We ran AM05 on LiLaSe₂ (R3̄m) (remark: without LO-TO splitting) and found that its highest optical phonon frequency at Γ is 261 1/cm.
When C4H7I2NTe2 (Cc) is calculated with r2SCAN+SOC (remark: doubtful), the hole effective mass (harmonic mean over directions) is 2.869 m0.